[PBEsol ΔSCF on r2SCAN+rVV10 geometries] pristine Cu(111), F atom (bonded to Hf; one of 2 alike) of intact adsorbed HfF4, 1.14 nm⁻² coverage (remark: its lab check passed, but had no case like this): core-level F 1s binding energy (from the Fermi level, calibrated to one measured line) = 684.71 eV
[PBEsol ΔSCF on r2SCAN+rVV10 geometries] NH2-terminated AlN(0001) with NH3 replacing NH2 on one in four of the top Al atoms, F atom (bonded to Al of the surface; accepting an H bond from N) of reacted XeF2 (split into Xe (with no bond to the surface), F (with no bond to the surface) and F (on Al)), 1.00 nm⁻² coverage (remark: its lab check passed, but had no case like this; the slab has an unscreened polarization field; the slab's own field lowers the top's lines by roughly 0.55 eV against the substrate's; other products may be lower): core-level F 1s binding energy (from the vacuum level of the adsorbate-free surface, calibrated to one measured line) = 688.78 eV
[RPBE ΔSCF on r2SCAN+rVV10 geometries] pristine TiN(100), F atom (bonded to C, and to Ti of the surface; one of 2 alike) of intact adsorbed hexafluorobutadiene, 0.86 nm⁻² coverage (remark: its lab check passed, but had no case like this; partly dissociated, with a bond stretched by over 18%; at best metastable, as a reacted form is lower): core-level F 1s binding energy (from the Fermi level, calibrated to one measured line) = 685.35 eV
[HSE06 ΔSCF on r2SCAN+rVV10 geometries] hydroxylated (0001) surface of α-Al2O3 with a bridging OH density of 15.3 nm⁻², F atom (in F4Mo; bonded to Mo; accepting an H bond from O; one of 4 alike) of the adsorbed product of the step O-H* + O-MoF5* → (O)2MoF4* + HF (earlier: MoF6 binds at O-H and loses F as HF), 0.73 nm⁻² coverage (remark: its lab check passed, but had no case like this; the product may have lower forms): core-level F 1s binding energy (from the vacuum level of the adsorbate-free surface, calibrated to one measured line) = 688.24 eV
[PBEsol ΔSCF on r2SCAN+rVV10 geometries] α-cristobalite SiO2(101) surface with 4.9 single silanol groups per nm², F atom (bonded to Ga; accepting an H bond from O; one of 2 alike) of intact adsorbed GaF3, 0.61 nm⁻² coverage (remark: its lab check passed, but had no case like this): core-level F 1s binding energy (from the vacuum level of the adsorbate-free surface, calibrated to one measured line) = 691.22 eV
[RPBE ΔSCF on r2SCAN+rVV10 geometries] pristine RuAl(110), F atom (bonded to W, and to Al of the surface; F-W 2.18 Å, F-surface Al 1.86 Å; one of 2 alike) of intact adsorbed WF6, 1.00 nm⁻² coverage (remark: its lab check passed, but had no case like this; partly dissociated, with a bond stretched by over 18%; at best metastable, as a reacted form is lower): core-level F 1s binding energy (from the Fermi level, calibrated to one measured line) = 684.49 eV
[PBEsol ΔSCF on r2SCAN+rVV10 geometries] gaseous sulfur tetrafluoride (SF4), F atom (bonded to S; F-S 1.56 Å; one of 2 alike), isolated molecule: core-level F 1s binding energy (from the vacuum level, calibrated to one measured line) = 694.96 eV, core-level F 1s binding-energy shift (relative to F bonded to H in gaseous HF) = 0.65 eV
[r2SCAN ΔSCF on r2SCAN+rVV10 geometries] Si-terminated bare CoSi2(111) surface (outermost trilayer Si-Co-Si), F atom (in FS; bonded to S) of reacted SF4 (split into FS (on Co and Si) and 3 × F (on Si)), 0.91 nm⁻² coverage (remark: its lab check passed, but had no case like this; other products may be lower): core-level F 1s binding energy (from the Fermi level, calibrated to one measured line) = 684.34 eV
[HSE06 ΔSCF on r2SCAN+rVV10 geometries] clean amorphous InGaZnO4 surface, F atom (bonded to Xe, and to In of the surface) of intact adsorbed XeF2, 0.86 nm⁻² coverage (remark: its lab check passed, but had no case like this; one small patch, and a learned potential made the glass; at best metastable, as a reacted form is lower; less sure, as electrons probably drifted into a level that the hole pulls down): core-level F 1s binding energy (from the vacuum level of the adsorbate-free surface, calibrated to one measured line) = 691.20 eV
[r2SCAN ΔSCF on r2SCAN+rVV10 geometries] F-terminated Si(100)-(2×1) (one F per dimer atom), surface F atom (bonded to Si; level with the surface's top heavy atom; one of 8 alike): core-level F 1s binding energy (from the vacuum level, calibrated to one measured line) = 691.65 eV
[r2SCAN ΔSCF on r2SCAN+rVV10 geometries] gaseous tantalum pentafluoride (TaF5), F atom (bonded to Ta; F-Ta 1.88 Å; one of 2 alike), isolated molecule (remark: its lab check passed, but lacked some of these elements): core-level F 1s binding energy (from the vacuum level, calibrated to one measured line) = 692.56 eV, core-level F 1s binding-energy shift (relative to F bonded to H in gaseous HF) = -1.75 eV, initial-state part of the F 1s shift (relative to F bonded to H in gaseous HF) = 0.44 eV, final-state (screening) part of the F 1s shift (relative to F bonded to H in gaseous HF) = -2.19 eV
[PBEsol ΔSCF on r2SCAN+rVV10 geometries] bare Mo(110), F atom (bonded to 3 Mo of the surface) of adsorbed atomic F, coverage 0.89 per nm² (remark: its lab check passed, but had no case like this): core-level F 1s binding energy (from the Fermi level, calibrated to one measured line) = 684.72 eV